Calculated properties

[PBEsol+DMFT at 600 K with no U on the anions, paramagnetic, at long wavelengths] CaFeO2 in P-421m: long-wave refractive index by DMFT = 2.252
[r²SCAN+DMFT at 600 K with no U on the anions, paramagnetic, at long wavelengths] V2HfO6 in C2/m, monoclinic: long-wave refractive index by DMFT = 2.279
[r²SCAN+DMFT at 600 K with a U on the anions, paramagnetic, at long wavelengths] Ni3Na2O5 in P-1, triclinic, double counting: following, bands: r2scan, kelvin: 600, wavelength: 633: long-wave refractive index by DMFT = 2.16
[r²SCAN+DMFT at 600 K with no U on the anions, paramagnetic, at long wavelengths] chromium vanadate-III: long-wave refractive index by DMFT = 2.35
[r²SCAN+DMFT at 600 K with no U on the anions, paramagnetic, at long wavelengths] VHfO4 in C2/m, monoclinic: long-wave refractive index by DMFT = 2.24
[r²SCAN+DMFT at 600 K with a U on the anions, paramagnetic, at long wavelengths] Al2VO5 in Cmcm, double counting: following, bands: r2scan, kelvin: 600, wavelength: 633: long-wave refractive index by DMFT = 1.852
[r²SCAN+DMFT at 600 K with no U on the anions, paramagnetic, at long wavelengths] NiZnSi2O6 in C2/c, monoclinic: long-wave refractive index by DMFT = 1.735
[r²SCAN+DMFT at 600 K with no U on the anions, paramagnetic, at long wavelengths] tavorite-type LiCrPO4F: long-wave refractive index by DMFT = 1.74
[r²SCAN+DMFT at 600 K with no U on the anions, paramagnetic, at long wavelengths] V4SrO10 in P-1, triclinic: long-wave refractive index by DMFT = 2.545
[r²SCAN+DMFT at 600 K with no U on the anions, paramagnetic, at long wavelengths] CrO5P in Pnma, orthorhombic, double counting: following, bands: r2scan, kelvin: 600, wavelength: 633: long-wave refractive index by DMFT = 2.259
[r²SCAN+DMFT at 600 K with U = 13 eV and with a U on the anions, paramagnetic, at long wavelengths] Bi2NiO6 in P42/mnm, u: 13.0, double counting: following, bands: r2scan, kelvin: 600, wavelength: 633: long-wave refractive index by DMFT = 2.47
[r²SCAN+DMFT at 600 K with no U on the anions, paramagnetic, at long wavelengths] monoclinic nickel tungstate: long-wave refractive index by DMFT = 2.313